With DFT (r2SCAN), we obtain for Ag at the Σ11 (113)[1$\bar{1}$0] symmetric tilt grain boundary in fcc Ir (substitutional at Ir site, 2.72 solute atoms/nm²) a nearest-neighbour Ag–Ir spacing (minimum) of 2.76 Å, a Q$_{Bader}$ of solute Ag of 0.20 e and a GB expansion along the plane normal, referenced to the clean GB of 0.04 Å.